When the reaction SiClN(CH3)2* → SiN(CH3)2* + Cl* on Si-terminated ZrSi2(021) (axes c < a < b) is calculated with optB88-vdW//rev-vdW-DF2 (remark: the same calculation in rev-vdW-DF2 missed its lab check; the barrier may be too low, as DFT didn't follow the whole path), the ETS − EIS, with the adsorbed reactant as initial state is 0.19 eV.
When the decomposition step of surface-bound cyclic CH₂CH₂CH₂CH₂CH₂CH to cyclic CH₂CH₂CH₂CH₂CHCH plus adsorbed H on Ru(101̄1) is calculated with rev-vdW-DF2 (remark: this method missed its lab check), the ETS − EIS, with the adsorbed reactant as initial state is 0.29 eV.
We ran RPBE//rev-vdW-DF2 on the splitting of adsorbed SiF₃I into adsorbed SiF₂I and one fluorine adatom on the silicon-terminated (101̄1) plane of hexagonal MoSi₂ (remark: a lower path, on which other bonds change too, may exist; further bonds break past the saddle; the reactant is unbound in this method, so this means little) and found that its ETS − EIS, with the adsorbed reactant as initial state is 1.43 eV.
When the reaction C2* → 2 C* on Mo(110) is calculated with RPBE//rev-vdW-DF2, the ETS − EIS, with the adsorbed reactant as initial state is 1.74 eV.